DFT results

1. iron germanide FeGe$_2$ (Fmmm), +2% biaxial strain in the (110) plane, other dimensions held: GGA-PBEsol (remark: doubtful: the run may have ended in a false, metastable or unconverged electronic or spin state) DOS within ~0.4 eV of E$_F$ 0.503 states/eV per atom, highest spin magnetic moment among all atomic sites 1.350 μ_B [experimental value: unstrained FeGe2 (I4/mcm): ordered moment = 1 μB (for Fe, 4.2 K, approximate)]